Computed values

WPd2Pt (space group I4/mmm) was studied in EAM (force field), where its shear modulus (Hill average) equals 29.30 GPa, its Young's modulus (Hill average) equals 83.96 GPa, its elastic constant C11 equals 232.2 GPa, its elastic constant C12 equals 223.1 GPa, its elastic constant C13 equals 188.2 GPa and its elastic constant C33 equals 223.4 GPa.
IrCo₂Ni₈ (space group C2/m) was studied in PET-OMat-S (machine-learned potential), where its shear modulus (Hill average) equals 96.39 GPa, its Young's modulus (Hill average) equals 249.4 GPa, its Poisson's ratio (Hill average) equals 0.294, its longitudinal speed of sound in a polycrystal equals 5.602 km/s, its transverse speed of sound in a polycrystal equals 3.028 km/s and its elastic Debye temperature equals 449.8 K.
Within SevenNet-0+D3(BJ) (machine-learned potential), BaCdH4F8 (space group F222) is found to have a shear modulus (Hill average) of 10.05 GPa, a Young's modulus (Hill average) of 28.12 GPa, a Poisson's ratio (Hill average) of 0.399, a longitudinal speed of sound in a polycrystal of 3.971 km/s, a transverse speed of sound in a polycrystal of 1.625 km/s and an elastic Debye temperature of 235.1 K.
LiTiRhGe (space group F-43m) was studied in PET-OMAD-S (machine-learned potential), where its shear modulus (Hill average) equals 62.82 GPa, its Young's modulus (Hill average) equals 164.7 GPa, its elastic constant C11 equals 184.7 GPa, its elastic constant C12 equals 125.1 GPa, its elastic constant C44 equals 102.9 GPa and its Poisson's ratio (Hill average) equals 0.311.